Simulation summary

Q: What does PBEsol give for ordered RuGe0.25Si0.75 (space group R3) (ε_biax = +1% in the (0001) plane) (remark: without LO-TO splitting)?
A: The top zone-centre optical mode is 424 cm⁻¹.